interstitial H near the interface of amorphous Al2O3 on SnO(001), 0.0 Å into SnO from interface 1, charge +1 configuration bonded to 1 O, charge -1 configuration bonded to 1 Sn; HSE06+D3(BJ) (remark: one site in one model; includes a wider rearrangement of the stack; the H stays a proton, with its electrons on the stack's own atoms; this method missed its lab check); Hubbard U of the defect level, U_eff, with q = 0 as the middle charge state -0.50 eV
near-interface Ge vacancy, SiO2 on relaxed (001) Si0.25Ge0.75, 2.1 angstroms inside the Si0.25Ge0.75 from interface 2, at a site with 2 Ge and 2 Si bonds; r²SCAN (remark: one site in one model; the carrier is trapped on other atoms nearby; not converged with the cell's size; the same calculation in HSE06 missed its lab check); Hubbard U of the defect level, U_eff, with q = 0 as the middle charge state 0.41 eV; Hubbard U of the defect level, U_eff, with q = -1 as the middle charge state 0.34 eV
oxygen vacancy (V_O) close to the interface between amorphous La2O3 and amorphous SiO2, a-SiO2 side, 0.3 Å from interface 1, local coordination 2 La + 1 Si; TASK (remark: one site in one model; not converged with the cell's size; the same calculation in HSE06 missed its lab check); Hubbard U of the defect level, U_eff, with q = +1 as the middle charge state -0.57 eV
V_Si near the Si2N2O/Si(001) interface, 0.9 Å into the Si from interface 2, at a site bonded to 1 N + 1 O + 2 Si; r²SCAN (remark: one site in one model; the carrier is trapped on other atoms nearby; a broken-symmetry spin state; the same calculation in HSE06 missed its lab check); Hubbard U of the defect level, U_eff, with q = 0 as the middle charge state 0.70 eV